DFT results

With DFT-r2SCAN, we obtain for the (100) face of Pt8PdAl2 (#12) (film thickness 13.3 Å) a work function of 4.93 eV.
With optB88-vdW, we obtain for the point defect Ta_Nb (site 1 of 2) in a sheet of Nb2Se3 (1/14 substitution) (remark: doubtful) a work function of 5.31 eV.
Calculations on the (101) face of Zr5AgIn4 (#123) (film thickness 9.2 Å) with vdW-DF3-opt1 yield a work function of 3.95 eV.
Calculations on the (110) face of Sr4Cu2Al3 (#12) (film thickness 11.7 Å) with DFT-HSE06 yield a work function of 2.40 eV.
Calculations on the (001) face of Zr2Ag4Zn3 (#69) (film thickness 13.4 Å) with DFT-r2SCAN yield a work function of 4.52 eV.
Calculations on the (110) face of TiNb2Sn (#216) (film thickness 7.0 Å) with DFT-r2SCAN yield a work function of 4.34 eV.
Calculations on the (001) face of Mo2As3 (#11) (film thickness 8.6 Å) with r2SCAN+rVV10 yield a work function of 4.94 eV.
With HLE17, we obtain for the (110) face of CoPt2Cu (#123) (film thickness 5.7 Å) a work function of 5.54 eV.
With DFT-PBEsol, we obtain for the (110) surface of CoPdNi2 (P4/mmm) (9.1 Å film) a work function of 4.98 eV.
Calculations on the (010) face of CaScNi2Al4 (#38) (film thickness 8.0 Å) with DFT-r2SCAN yield a work function of 4.02 eV.
With DFT-HSE06, we obtain for the (10-10) face of YSc2Al6 (#191) (film thickness 20.1 Å) a work function of 4.36 eV.
With DFT-r2SCAN, we obtain for the (10-10) face of Y3CuAl3Si2 (#189) (film thickness 17.8 Å) a work function of 2.89 eV.